We ran r2SCAN meta-GGA on an YReFe11(112) slab (Imm2) and found that its specific surface energy is 2.3 J m⁻².
We ran r2SCAN meta-GGA on the (013) surface of YMnAl (Imma) and found that its specific surface energy is 1.4 J m⁻².
When a X2-lutetium oxyorthosilicate(11-1) slab (C2/c) is calculated with r2SCAN meta-GGA, the specific surface energy is 1.3 J m⁻².
When a MnGaB(131) slab (Cmcm) is calculated with r2SCAN meta-GGA, the specific surface energy is 1.3 J m⁻².